Simulation summary

| compound | space group | case | method | remark | result |
|---|---|---|---|---|---|
| Si | Fd-3m, #227 | S on an interstitial site at the Frank sessile partial dislocation of interstitial type, Burgers vector 1/3⟨111⟩, line along ⟨110⟩, fault plane (111), core structure: 5/7 ring, with every atom fourfold, one defect per 15.4 Å of line | dielectric-dependent r²SCAN hybrid on r²SCAN geometries | the same calculation in r2SCAN missed its lab check | E_b to the dislocation (q = 0, E_b > 0 attractive) 2.28 eV |
| GaAs | F-43m, #216 | Si substituting for Ga at the As core of a 30° Shockley partial, Burgers vector 1/6⟨112⟩, line along ⟨110⟩, glide plane (111), core structure: glide set, with its core atoms paired along the line, one defect per 16.0 Å of line | HSE06 on r²SCAN geometries | the same calculation in r2SCAN missed its lab check in Si; includes the potential of a charged line, which depends on the cell | E_b to the dislocation (q = +1, E_b > 0 attractive) 0.08 eV |
| SiC | P63mc, #186 | substitutional V on the Si site at the Si-core 30° Shockley partial in the basal plane, 4H polytype, Burgers vector 1/3⟨1-100⟩, line along ⟨11-20⟩, glide plane (0001), core structure: glide set, with its core atoms paired along the line, one defect per 12.3 Å of line | r²SCAN | this method missed its lab check in Si | E_b to the dislocation (q = 0, E_b > 0 attractive) 0.66 eV; E_b to the dislocation (q = +1, E_b > 0 attractive) 0.48 eV; E_b to the dislocation (q = -1, E_b > 0 attractive) 0.71 eV |